Simulation summary

ThO2 (space group Fm-3m) by r2SCAN+rVV10 => ρ 10.05 g/cc, decomposition energy ΔEd (compound minus competing phases) -372 meV atom⁻¹, crystal binding energy relative to isolated atoms 8.27 eV atom⁻¹ [measured: density 9.87 g/cm³ (CaF2 type), cohesive energy 8.022 eV per atom (heats of formation)]
CaSiN (space group P4/nmm) by DFT-r2SCAN => ρ 3.07 g/cc, decomposition energy ΔEd (compound minus competing phases) 224 meV atom⁻¹, crystal binding energy relative to isolated atoms 4.78 eV atom⁻¹, DOS(EF) 0.18 per eV per atom
Tl4SiS4 (space group I-4) by r2SCAN+rVV10 => ρ 6.70 g/cc, crystal binding energy relative to isolated atoms 3.55 eV atom⁻¹ [measured: Tl4SiS4 (monoclinic): density 6.59 g/cm³ (calculated from lattice parameters, X-ray)]
Ti2Ba3GeO9 (space group C2) by DFT-r2SCAN => ρ 6.40 g/cc, crystal binding energy relative to isolated atoms 6.05 eV atom⁻¹
BaS2 (space group I4/mcm) by r2SCAN+rVV10 => ρ 4.09 g/cc, decomposition energy ΔEd (compound minus competing phases) 25 meV atom⁻¹, crystal binding energy relative to isolated atoms 4.46 eV atom⁻¹ [measured: BaS2 (YbS2 type, C2/c): density 3.84 g/cm³ (single crystal, X-ray density, X-ray diffraction)]
La2Pd2AsP (space group P-6m2) by DFT-r2SCAN => ρ 7.57 g/cc, decomposition energy ΔEd (compound minus competing phases) 7 meV atom⁻¹, crystal binding energy relative to isolated atoms 5.13 eV atom⁻¹, DOS(EF) 0.14 per eV per atom
RbSbO3 (space group Pm-3m) by DFT-HSE06 => ρ 6.58 g/cc
Pb4Ir4Ba3 (space group I-43m) by DFT-PBEsol => ρ 11.56 g/cc, DOS(EF) 0.80 per eV per atom
Cs3BN2 (space group P21/c) by r2SCAN+rVV10 => ρ 4.73 g/cc, decomposition energy ΔEd (compound minus competing phases) -41 meV atom⁻¹, crystal binding energy relative to isolated atoms 3.62 eV atom⁻¹
KSeO2F (space group Pc) by DFT-r2SCAN => ρ 3.21 g/cc, decomposition energy ΔEd (compound minus competing phases) 25 meV atom⁻¹, crystal binding energy relative to isolated atoms 3.62 eV atom⁻¹
CuNa2As (space group Cmcm) by DFT-r2SCAN => ρ 3.70 g/cc, decomposition energy ΔEd (compound minus competing phases) -30 meV atom⁻¹, crystal binding energy relative to isolated atoms 2.70 eV atom⁻¹
NbN (space group Fm-3m) by DFT-r2SCAN => ρ 8.27 g/cc, crystal binding energy relative to isolated atoms 6.72 eV atom⁻¹, DOS(EF) 0.427 per eV per atom [measured: density 8.4 g/cm³ (NaCl type), cohesive energy 7.405 eV per atom (NaCl type)]